Calculated properties

AbA-BcB-AbA-BaB-AcA-stacked 5-layer MoS2, sites labeled bottom to top, uppercase for anions and lowercase for cations by r²SCAN+rVV10 -> lattice constant (fixed at the monolayer value) 3.171 Å
4L-WS2 with stacking order AbA-BaB-AcA-CaC, sites labeled bottom to top, uppercase for anions and lowercase for cations by r²SCAN+rVV10 -> lattice constant (fixed at the monolayer value) 3.173 Å